DFT results

## Y2CoCuAl4 (space group Amm2)
r²SCAN results
Drude plasma frequency: 3.58 eV
square root of the mean-square Fermi velocity: 4.61 ×10⁵ m/s
ρλ: 19.3 ×10⁻¹⁶ Ω m²
plasma frequency along the direction where it is lowest: 2.50 eV
maximum plasma frequency: 4.58 eV
ρ_0λ along the best axis: 11.9 ×10⁻¹⁶ Ω m²

## TiNb2 (space group C2/m)
r²SCAN results
Drude plasma frequency: 4.81 eV
square root of the mean-square Fermi velocity: 3.59 ×10⁵ m/s
ρλ: 8.28 ×10⁻¹⁶ Ω m²
plasma frequency along the direction where it is lowest: 3.69 eV
maximum plasma frequency: 5.60 eV
ρ_0λ along the best axis: 5.99 ×10⁻¹⁶ Ω m²

## SrLa₂Ru (space group P3̄m1)
r²SCAN results
Drude plasma frequency: 2.32 eV
square root of the mean-square Fermi velocity: 3.46 ×10⁵ m/s
ρλ: 33.7 ×10⁻¹⁶ Ω m²
plasma frequency along the direction where it is lowest: 2.20 eV
maximum plasma frequency: 2.37 eV
ρ_0λ along the best axis: 32.4 ×10⁻¹⁶ Ω m²

## ZrMo₂ (space group P6₃/mmc)
r²SCAN results
Drude plasma frequency: 4.35 eV
square root of the mean-square Fermi velocity: 5.18 ×10⁵ m/s
ρλ: 14.1 ×10⁻¹⁶ Ω m²
plasma frequency along the direction where it is lowest: 4.28 eV
maximum plasma frequency: 4.48 eV
ρ_0λ along the best axis: 13.7 ×10⁻¹⁶ Ω m²

## CaScMg6 (space group P-6m2)
r²SCAN results
Drude plasma frequency: 4.15 eV
square root of the mean-square Fermi velocity: 4.96 ×10⁵ m/s
ρλ: 15.1 ×10⁻¹⁶ Ω m²
plasma frequency along the direction where it is lowest: 3.94 eV
maximum plasma frequency: 4.25 eV
ρ_0λ along the best axis: 15.0 ×10⁻¹⁶ Ω m²

## cubic ETO
r²SCAN results
Drude plasma frequency: 0.74 eV
square root of the mean-square Fermi velocity: 1.16 ×10⁵ m/s
ρλ: 163 ×10⁻¹⁶ Ω m²

## Ag₃IrCl₇ (space group Cm)
r²SCAN+rVV10 results
Drude plasma frequency: 1.44 eV
square root of the mean-square Fermi velocity: 2.03 ×10⁵ m/s
ρλ: 53.0 ×10⁻¹⁶ Ω m²
plasma frequency along the direction where it is lowest: 0.33 eV
maximum plasma frequency: 2.07 eV
ρ_0λ along the best axis: 27.7 ×10⁻¹⁶ Ω m²

## LaIr2AlB (space group Cmcm)
r²SCAN results
Drude plasma frequency: 3.59 eV
square root of the mean-square Fermi velocity: 4.09 ×10⁵ m/s
ρλ: 16.6 ×10⁻¹⁶ Ω m²
plasma frequency along the direction where it is lowest: 2.42 eV
maximum plasma frequency: 4.30 eV
ρ_0λ along the best axis: 11.7 ×10⁻¹⁶ Ω m²